DFT results

[r2SCAN+rVV10 with HSE06 band edges] HfMo2(100) [Fd-3m]/Cd2GeAs4(001) [Pnma] interface (remark: this method failed a lab check: a barrier's change between two metals on one substrate): Ec − EF at the interface = 0.49 eV, EF − Ev at the interface = 0.24 eV
[r2SCAN with HSE06 band edges] InAlP2(001)–Rh interface (remark: this method failed a lab check: a barrier's change between two contacts on one III–V crystal; this method failed a lab check: a barrier's change between two nitrides or other such compounds on Si or Ge): Ec − EF at the interface = 1.10 eV, EF − Ev at the interface = 1.13 eV
[r2SCAN with HSE06 band edges] InAs(100)–CuS interface (remark: this method failed its lab check): Ec − EF at the interface = -0.49 eV